Y/W(100) (single adatom) by r2SCAN+rVV10 (remark: this method missed its lab check on metal adatoms; the program warned about an electronic state; the slab's magnetism may be an artefact) => adsorption energy from the free atom (negative if bound) -5.492 eV
a single W adatom on two layers of pseudomorphic Ru on Rh(111) by RPBE (remark: the same calculation in r2SCAN+rVV10 missed its lab check on metal adatoms; the added element's arrangement is assumed) => adsorption energy from the free atom (negative if bound) -6.121 eV
Ti/Ru(10-10) (single adatom) by RPBE (remark: the same calculation in r2SCAN+rVV10 missed its lab check on metal adatoms; the program warned about an electronic state; the slab's magnetism may be an artefact) => adsorption energy from the free atom (negative if bound) -5.788 eV
a single Mg adatom on Ir(111) by r2SCAN+rVV10 (remark: this method missed its lab check on metal adatoms) => adsorption energy from the free atom (negative if bound) -2.995 eV